Pt5Ag6 (Cm, no. 8) / PBEsol / density of states within about 0.4 eV of the Fermi energy: 0.556 states/eV per atom
AgInBi(110) surface (F-43m, no. 216), thickness t = 4.8 Å / PBEsol+D3(BJ) (remark: doubtful: it includes the strain energy of another functional's geometry) / surface energy γ: 0.84 J/m^2
Fr2Te3 (Cc, no. 9) / TM / theoretical maximum bandgap in the neighbourhood of the Fermi energy: 0.641 eV / theoretical gap between the highest occupied and lowest unoccupied levels: 0.641 eV
MgZrRuRh (F-43m, no. 216) / HSE06 / theoretical electronic band gap: 0.00 eV
Mn7PdN2 (P4/mmm, no. 123), O_N defect, 1 of 8 replaced / PBEsol (remark: doubtful) / lattice parameter a: 3.700 angstrom / lattice parameter c: 7.686 angstrom / average bond length at the dopant site (6 nearest neighbors): 1.910 angstrom / change in cell volume per atom: 0.266 %
BaIr2B2 (I4/mmm, no. 139), neutral C_i defect, relative to the pure elements, supercell of 25 atoms / r2SCAN+rVV10 (remark: doubtful: it includes the strain energy of another functional's geometry) / defect formation enthalpy ΔH_f: 0.35 eV
Ca2Au6Sb (P-3m1), (10-10) surface, 22.0 Å film / r2SCAN+rVV10 / workfunction: 3.89 eV
Ti2WAl (Fm-3m, no. 225), neutral W_Al defect, supercell of 32 atoms / PBEsol (remark: doubtful: the average over energy may be far from the value at the Fermi level itself, and can even change the other way) / density of states within about 0.4 eV of the Fermi energy: 0.810 states/eV per atom
Zr2Cu2Ga3 (P21/m, no. 11), neutral Cu_Ga defect (3-fold site), relative to the pure elements, supercell of 28 atoms / HSE06 (remark: doubtful: it includes the strain energy of another functional's geometry) / defect formation enthalpy ΔH_f: 1.48 eV
Fe2Ir5Ni2(110) surface (C2/m, no. 12), thickness t = 10.6 Å / HISS (remark: not the ground state; doubtful: it includes the strain energy of another functional's geometry) / surface energy γ: 2.59 J/m^2
H2Ti6O13 (C2/m, no. 12), neutral V_Ti defect (site 2 of 3), supercell of 42 atoms / HSE06 (remark: doubtful: the cell isn't fully relaxed) / theoretical maximum bandgap in the neighbourhood of the Fermi energy: 2.088 eV / theoretical gap between the highest occupied and lowest unoccupied levels: 2.088 eV / cell spin magnetic moment: 0.000 μ_B / largest atomic spin magnetic moment: 0.773 μ_B
GeSi5C5Sn (Pm, no. 6), Bi_Sn defect, 1 of 4 replaced / HSE06 / density of states within about 0.4 eV of the Fermi energy: 0.081 states/eV per atom
YRh2Ga2(100) surface (P4/nmm, no. 129), thickness t = 4.2 Å / r2SCAN / mean NN distance: 2.511 angstrom / separation of the film's two opposite outermost atomic planes: 2.894 angstrom / min. internuclear distance: 2.451 angstrom
Cs2HgBr(001) surface (Cmcm, no. 63), thickness t = 10.3 Å / r2SCAN+SOC / workfunction: 1.75 eV
BaAuZn2Si(100) surface (I4mm, no. 107), thickness t = 4.4 Å / LDA (remark: doubtful) / density of states within about 0.2 eV of the Fermi energy: 0.363 states/eV per atom
mullite-type Bi2Al4O9, Cr_Bi defect, 1 of 4 replaced / PBEsol (remark: doubtful: two programs disagree under PBEsol) / largest atomic spin magnetic moment: 2.363 μ_B
Zr2AuAg (I4/mmm), (100) surface, 8.5 Å film / PBEsol / surface energy γ: 1.64 J/m^2
Ra2Mg2SbPH2 (Pm, no. 6) / PET-MAD-S 1.6 (machine-learned potential) / mixing enthalpy with respect to P3m1 RaMgPH and P3m1 RaMgSbH: 6.197 meV atom⁻¹
Mg3Y4Ir (P4/mmm, no. 123), neutral V_Ir defect, supercell of 32 atoms / r2SCAN / density of states within about 0.4 eV of the Fermi energy: 0.837 states/eV per atom
Hg3STe2 (Imm2) / PET-MAD-S 1.6 (machine-learned potential) / lowest zone-center optical phonon frequency (negative if imaginary): 19.03 cm⁻¹
ZnO (R3m, no. 160) / r2SCAN / lattice parameter a: 3.226 angstrom / lattice parameter c: 31.42 angstrom
VMo(110) surface (Fd-3m, no. 227), thickness t = 17.2 Å / r2SCAN+D3(BJ)-ATM / workfunction: 4.72 eV
LaRu4B4 (P42/n, no. 86), Ca_La defect, 1 of 4 replaced / r2SCAN+SOC (remark: doubtful: it includes the strain energy of another functional's geometry) / substitution energy: 1.10 eV
InGa2PSb2(010) surface (Cm, no. 8), thickness t = 4.2 Å / PBEsol / surface energy γ: 0.44 J/m^2